Simulation summary

Within r²SCAN+U, CaMn(PO4)2 (P-3, no. 147) is found to have a magnetic moment at the Mn site of 2.60 μB. BaZnOTe (P3m1, no. 156) was studied in r²SCAN+rVV10, where its bulk/shear modulus ratio equals 2.35, its longitudinal sound velocity v_L equals 3.70 km/s, its transverse acoustic velocity equals 1.93 km/s, its average acoustic velocity equals 2.16 km/s, its T_Debye equals 219 K and its lower limit of lattice thermal conductivity equals 0.49 W/m-K. Ag4Sb3Se8 (R-3m, no. 166) was studied in r²SCAN+rVV10, where its volume equals 25.1 Å³ per atom. Within DFT-r2SCAN, Ca2Y2Zn3 (R-3m, no. 166) is found to have a shear elastic modulus of 23.3 GPa, a Young's modulus of elasticity of 58.0 GPa, a Poisson's coefficient ν of 0.24, a ρ_calc of 4.12 g/cc, a bulk modulus of 36.9 GPa and a universal elastic anisotropy index of 0.17. Cr(BF4)2 (C2/c, no. 15) was studied in r²SCAN+U shifted to the HSE06 gap, where its absorption threshold for vertical transitions at α = 1 μm⁻¹ equals 4.31 eV, its calculated absorption onset relative to the band gap equals 0.03 eV, its absorption threshold for vertical transitions at α = 10 μm⁻¹ equals 9.61 eV, its direct absorption coefficient at 589 nm equals 0.00 per μm and its maximum theoretical PV efficiency for a 0.5-micrometer-thick absorber (direct absorption only) equals 0.0 %. Within DFT-r2SCAN, Mg3MnPd4 (P4/mmm, no. 123) is found to have a PDOS(E_F) of manganese 3d orbitals per eV per atom of Mn of 0.20 and a PDOS(E_F) of palladium 4d orbitals per eV per atom of Pd of 0.11. AuC3NH5Cl (P21/m, no. 11) was studied in r²SCAN+rVV10, where its electron density-of-states effective mass equals 5.0 m_0, its electron effective density of states (Nc) at 300 K equals 2.8e+20 per cm³, its energy separation between the two lowest conduction bands equals 0.36 eV, its effective hole mass equals 2.9 m_0, its m_h* (DOS) equals 4.6 m_0 and its N_v at 300 K equals 2.4e+20 per cm³. Within DFT-r2SCAN, Sb2(HPO3)3 (P-1, no. 2) is found to have a calculated VBM–CBM gap of 4.45 eV. Within r²SCAN+rVV10, C4HN5 (P21/c, no. 14) is found to have an effective mass of electrons at an angle of 10° to the normal of the (100) plane of 1.6 m_0, an electron m* (∥ b) of 2.7 m_0 and an effective electron mass at 10° to the c direction of 7.4 m_0. La2Zr3Zn2 (R3m, no. 160) was studied in DFT-r2SCAN, where its CIE 1976 lightness equals 82, its a* coordinate in CIELAB color space equals 0.00, its CIELAB yellow-blue coordinate b* equals 0.00 and its CIELAB chroma C* equals 0.00. Within DFT-r2SCAN, FeRu4Ga3 (I4/mmm, no. 139) is found to have a Bader volume averaged over Fe sites of 10.0 Å³, a Bader volume averaged over Ru sites of 16.0 Å³ and a Bader volume averaged over Ga sites of 10.8 Å³. Ba6MgIn (I4/mmm, no. 139) was studied in DFT-r2SCAN, where its net magnetization equals 0.00 μ_B/atom.